1. hexagonal As3 Ge3 Ti10 [P$\bar{6}$2m, no. 189]: r2SCAN, harmonic frequency of the lowest-lying optic mode at the Brillouin-zone centre (r²SCAN, imaginary taken as negative) 100 1/cm, highest optical phonon frequency at the Gamma point calculated with r2SCAN without LO/TO splitting 374 1/cm, lowest cell-doubling phonon frequency (r2SCAN, negative if imaginary) 51 1/cm, wavenumber of the largest imaginary mode at the r²SCAN level (written as negative, 0 if absent) 0 1/cm, highest phonon frequency calculated with r2SCAN 374 1/cm, mean phonon wavenumber at the r²SCAN level 214 1/cm
2. orthorhombic Ag1 In1 Ti4 [Cmmm, no. 65]: r2SCAN, harmonic frequency of the lowest-lying optic mode at the Brillouin-zone centre (r²SCAN, imaginary taken as negative) 103 1/cm, highest optical phonon frequency at the Gamma point calculated with r2SCAN without LO/TO splitting 306 1/cm, lowest cell-doubling phonon frequency (r2SCAN, negative if imaginary) 66 1/cm, wavenumber of the largest imaginary mode at the r²SCAN level (written as negative, 0 if absent) 0 1/cm, highest phonon frequency calculated with r2SCAN 306 1/cm, mean phonon wavenumber at the r²SCAN level 181 1/cm
3. rhombohedral F6 Li1 Ru1 [R$\bar{3}$, no. 148]: harmonic phonons (r2SCAN, with PBEsol+U's Born charges) frequency of the lowest-lying optic mode at the Brillouin-zone centre (r²SCAN, imaginary taken as negative) 103 1/cm, highest optical phonon frequency at the Gamma point calculated with r2SCAN without LO/TO splitting 663 1/cm, lowest cell-doubling phonon frequency (r2SCAN, negative if imaginary) 66 1/cm, wavenumber of the largest imaginary mode at the r²SCAN level (written as negative, 0 if absent) 0 1/cm, highest phonon frequency calculated with r2SCAN 724 1/cm, mean phonon wavenumber at the r²SCAN level 317 1/cm
4. Ca2In3Sn3 [R-3m]: r2SCAN, harmonic frequency of the lowest-lying optic mode at the Brillouin-zone centre (r²SCAN, imaginary taken as negative) 17 1/cm, highest optical phonon frequency at the Gamma point calculated with r2SCAN without LO/TO splitting 189 1/cm, lowest cell-doubling phonon frequency (r2SCAN, negative if imaginary) 38 1/cm, wavenumber of the largest imaginary mode at the r²SCAN level (written as negative, 0 if absent) 0 1/cm, highest phonon frequency calculated with r2SCAN 189 1/cm, mean phonon wavenumber at the r²SCAN level 95 1/cm
5. hexagonal As1 Sc2 Te1 [P6$_{3}$/mmc, no. 194]: r2SCAN, harmonic frequency of the lowest-lying optic mode at the Brillouin-zone centre (r²SCAN, imaginary taken as negative) 81 1/cm, highest optical phonon frequency at the Gamma point calculated with r2SCAN without LO/TO splitting 263 1/cm, lowest cell-doubling phonon frequency (r2SCAN, negative if imaginary) 44 1/cm, wavenumber of the largest imaginary mode at the r²SCAN level (written as negative, 0 if absent) 0 1/cm, highest phonon frequency calculated with r2SCAN 263 1/cm, mean phonon wavenumber at the r²SCAN level 170 1/cm
6. orthorhombic Ca1 Ga1 Pd2 [Pnma, no. 62]: r2SCAN, harmonic frequency of the lowest-lying optic mode at the Brillouin-zone centre (r²SCAN, imaginary taken as negative) -29 1/cm, highest optical phonon frequency at the Gamma point calculated with r2SCAN without LO/TO splitting 240 1/cm, lowest cell-doubling phonon frequency (r2SCAN, negative if imaginary) 4 1/cm, wavenumber of the largest imaginary mode at the r²SCAN level (written as negative, 0 if absent) -29 1/cm, highest phonon frequency calculated with r2SCAN 242 1/cm
7. cubic Ca1 Te8 Y6 [Fm$\bar{3}$m, no. 225]: r2SCAN+rVV10, harmonic frequency of the lowest-lying optic mode at the Brillouin-zone centre (r²SCAN, imaginary taken as negative) 47 1/cm, highest optical phonon frequency at the Gamma point calculated with r2SCAN without LO/TO splitting 195 1/cm, lowest cell-doubling phonon frequency (r2SCAN, negative if imaginary) 40 1/cm, wavenumber of the largest imaginary mode at the r²SCAN level (written as negative, 0 if absent) 0 1/cm, highest phonon frequency calculated with r2SCAN 196 1/cm, mean phonon wavenumber at the r²SCAN level 116 1/cm
8. rhombohedral La2 N1 O1 [R$\bar{3}$m, no. 166]: r2SCAN, harmonic frequency of the lowest-lying optic mode at the Brillouin-zone centre (r²SCAN, imaginary taken as negative) 97 1/cm, highest optical phonon frequency at the Gamma point calculated with r2SCAN without LO/TO splitting 376 1/cm, lowest cell-doubling phonon frequency (r2SCAN, negative if imaginary) 68 1/cm, wavenumber of the largest imaginary mode at the r²SCAN level (written as negative, 0 if absent) 0 1/cm, highest phonon frequency calculated with r2SCAN 378 1/cm, mean phonon wavenumber at the r²SCAN level 207 1/cm